Computed values

- lithium borohydride monoammoniate [No. 62]: HSE06 hybrid DFT theoretical smallest direct gap 7.38 eV, theoretical electronic band gap Eg with SOC included 7.38 eV